Simulation summary

(1,5-cyclooctadiene)dimethylplatinum adsorbed on hydroxylated α-Al2O3(0001), with 15.3 bridging OH per nm², molecular adsorption, coverage 0.73 nm⁻² | HSE06-D3//r2SCAN+rVV10 (remark: not checked against measurements) | binding energy to the surface (negative if bound): -1.03 eV
CoCp(CO)2 adsorbed on a free sheet of graphene, molecular adsorption, coverage 0.77 nm⁻² | rev-vdW-DF2//r2SCAN+rVV10 (remark: not checked against measurements) | binding energy to the surface (negative if bound): -0.49 eV
WCl5/Si(100) adsorption system, bare p(2×2) substrate with buckled dimers, molecular adsorption, coverage 0.85 nm⁻² | ωB97M-V//r2SCAN+rVV10 (remark: the same calculation in r2SCAN+rVV10 missed its lab check; at best metastable, as a reacted form is lower in r2SCAN+rVV10) | binding energy to the surface (negative if bound): -3.88 eV
AlMe2Cl adsorbed on TiN(111), with a full layer of NH in the places of the next N, molecular adsorption, coverage 1.08 nm⁻² | r2SCAN+rVV10 (remark: not checked against measurements; an idealized termination; counts from the monomer, though the vapour can be largely dimers; a bond of the surface opens) | binding energy to the surface (negative if bound): -1.50 eV
AlMe2Cl adsorbed on α-cristobalite SiO2(101) with 4.9 OCH3 per nm², coverage 0.61 per nm², intact | CCSD(T)-corrected RPA+rSE//r2SCAN+rVV10 (remark: not checked against measurements; distant slab atoms move, so it may depend on the cell's size; counts from the monomer, though the vapour can be largely dimers; at best metastable, as a reacted form is lower in r2SCAN+rVV10) | binding energy to the surface (negative if bound): -1.24 eV
HCl on mixed F/NH-terminated β-Si3N4(0001), 6.0 F and 6.0 NH per nm², molecular adsorption, coverage 0.67 nm⁻² | ωB97M-V//r2SCAN+rVV10 (remark: not checked against measurements) | binding energy to the surface (negative if bound): -0.25 eV
Ir(211) with adsorbed cyclo-CH2CH2CH2CH2CH2CH2CHCH | optB88-vdW//rev-vdW-DF2 (remark: the same calculation in rev-vdW-DF2 missed its lab check) | ΔE_ads (negative for stable adsorption): -2.34 eV | formation energy relative to CH4(g) and H2(g): 4.49 eV
SiCl4 adsorption on AlN(10-10) bearing Al–NH2 and N–H terminations, one per top atom, molecular adsorption, coverage 1.08 nm⁻² | ωB97M-V//r2SCAN+rVV10 (remark: not checked against measurements) | binding energy to the surface (negative if bound): -1.08 eV
GaCl3 adsorbed on hydroxylated m-ZrO2(-111), 4.5 bridging OH nm⁻², molecular adsorption, coverage 0.75 nm⁻² | rev-vdW-DF2//r2SCAN+rVV10 (remark: not checked against measurements; counts from the monomer, though the vapour can be largely dimers; a bond of the surface opens) | binding energy to the surface (negative if bound): -2.44 eV
HMe-amd adsorbed on Al-terminated RuAl(100), HMe-amd: N,N'-dimethylacetamidine | r2SCAN+rVV10//rev-vdW-DF2 (remark: the same calculation in rev-vdW-DF2 missed its lab check) | ΔE_ads (negative for stable adsorption): -1.92 eV | formation energy referenced to gas-phase CH4, NH3 and H2: 3.22 eV
AsH3 adsorbed on bare cubic TaN(100), distorted, coverage 0.65 per nm², intact | rev-vdW-DF2 (remark: the same calculation in r2SCAN+rVV10 missed its lab check; the thin slab distorts; the surface is metastable, as it has a lower form; at best metastable, as a reacted form is lower in r2SCAN+rVV10) | binding energy to the surface (negative if bound): -0.73 eV
HCl adsorbed on hydroxylated β-Ga2O3(010) with 5.8 terminal OH and 5.8 bridging OH per nm², molecular adsorption, coverage 0.73 nm⁻² | ωB97M-V//r2SCAN+rVV10 (remark: not checked against measurements; at best metastable, as a reacted form is lower in r2SCAN+rVV10) | binding energy to the surface (negative if bound): -0.41 eV